DFT results

crystal; case; functional; remark; result
the reaction AlH2I* → AlH2* + I* on Cu(111); -; RPBE//rev-vdW-DF2; -; "transition-state energy relative to the adsorbed reactant 0.09 eV; E_a,app (from the gas-phase reactant) -0.94 eV"
SiFCH3(ads) → SiCH3(ads) + F(ads) on Si-terminated RhSi(011) (MnP type, axes b < a < c); -; RPBE//rev-vdW-DF2; -; transition-state energy relative to the adsorbed reactant 0.37 eV
the reaction MoO(OH)* → MoO* + OH* on Si-terminated tetragonal MoSi2(112); -; RPBE//rev-vdW-DF2; -; transition-state energy relative to the adsorbed reactant 0.90 eV
the reaction Mo(N(CH3)2)4* → Mo(N(CH3)2)3* + N(CH3)2* on Mo(110) precovered with 4.6 H per nm²; 1.75 nm² cell; RPBE//rev-vdW-DF2; -; "transition-state energy relative to the adsorbed reactant 0.17 eV; E_a,app (from the gas-phase reactant) -0.37 eV; change in transition-state energy from the clean surface, with both energies relative to the gas 0.16 eV"
reaction Ir(MeCp)(cod)* → Ir(cyclo[C(CH2)CHCHCHCH])(cod)* + H* on Ir(111); cod: 1,5-cyclooctadiene; optB88-vdW//rev-vdW-DF2; the same calculation in rev-vdW-DF2 missed its lab check; "transition-state energy relative to the adsorbed reactant 0.70 eV; E_a,app (from the gas-phase reactant) -0.67 eV"
the reaction Rh(acac)3* → Rh(CH3C(O)CHC(CH2)O)(acac)2* + H* on Rh(111) precovered with 5.1 H per nm²; 1.57 nm² cell, acac: acetylacetonate; RPBE//rev-vdW-DF2; the reactant is unbound in this method, so this means little; transition-state energy relative to the adsorbed reactant 0.54 eV
SiClOC(CH3)(CHC(CH3)(O))(a) fragmentation to acac(a) + SiCl(a) on (111)-oriented CoSi2 with a terminating layer of Si; acac: acetylacetonate; RPBE//rev-vdW-DF2; -; transition-state energy relative to the adsorbed reactant 1.01 eV
reaction Ru(C6H6)(chd)* → Ru(cyclo[CH2CHCHCHCHCH])(C6H6)* + H* on Ru(0001) precovered with 1.3 chd per nm²; 1.59 nm² cell, chd: 1,3-cyclohexadiene; RPBE//rev-vdW-DF2; "the search may have missed a lower arrangement of the layer; the reactant is unbound in this method, so this means little"; transition-state energy relative to the adsorbed reactant 0.52 eV